Ti6NbAl5 in P2/m, monoclinic / LDA / near-Fermi-level density of states (DOS, window half-width ≈ 0.4 eV): 0.861 states/eV per atom
W2HfS5Te in P3m1, trigonal / vdW-DF-C09 / near-Fermi-level density of states (DOS, window half-width ≈ 0.2 eV): 0.166 states/eV per atom
hexagonal-diamond Ge / HSE06 / computed band gap: 0.4 eV
HfTa2Se4 in C2/m / PET-OMat-S (machine-learned potential) / softest optical mode frequency at q = 0 (negative if unstable): 78.33 1/cm
MnFe6Al5 in Cmmm, orthorhombic / r2SCAN / near-Fermi-level density of states (DOS, window half-width ≈ 0.4 eV): 1.014 states/eV per atom / spin polarization near the Fermi level: -36.61 % / highest spin magnetic moment among all atomic sites: 2.544 μ_B
Ba2Sc2Sn2O in I4/mmm / LDA / softest optical mode frequency at q = 0 (negative if unstable): 68.10 1/cm
Ba3Sc2O7 in I4/mmm, tetragonal / LAK (remark: doubtful: the average over energy may be far from the value at the Fermi level itself, and can even change the other way) / near-Fermi-level density of states (DOS, window half-width ≈ 0.4 eV): 0.986 states/eV per atom
YAsTe in Pnma, orthorhombic / PBEsol (remark: doubtful) / reflectivity at 589 nm: 33.05 % / 589 nm extinction coefficient: 1.525
Zr6FeGa5 in Immm, orthorhombic / PBEsol+DMFT / computed band gap: 0.0 eV
Ba4Zr3Se10 in I4/mmm, tetragonal / MACE-MPA-0 (machine-learned potential) / modulus of rigidity (Hill average): 20.53 GPa / Young's modulus E in the Hill approximation: 54.27 GPa / elastic stiffness constant C11: 94.94 GPa / elastic stiffness constant C12: 27.20 GPa / elastic stiffness constant C13: 31.91 GPa / elastic stiffness constant C33: 85.25 GPa
beta-Cr2N, -1.6% [0001] uniaxial strain / PBEsol+DMFT / highest long-lived on-site d-electron moment in the paramagnetic (PM) phase: 0.461 μ_B / maximum equal-time d-shell moment: 2.068 μ_B / ratio of the quasiparticle effective mass to the band mass: 1.547
ThCr2Si2-type BaPd2As2, under 3 GPa pressure / LAK / near-Fermi-level density of states (DOS, window half-width ≈ 0.2 eV): 0.413 states/eV per atom